Calculated properties

RuCa2BaO5 (100) in Immm, orthorhombic / r2SCAN / γ_surf: 1.10 J/m^2
γ-yttrium pyrosilicate, interstitial bromine atom (Br_i) / the study of a defect (r2SCAN, against HSE06's band edges) / defect formation energy at mid-gap under the most favorable growth conditions: 3.79 eV / midgap interstitial formation energy E_form relative to the elemental phase: 2.71 eV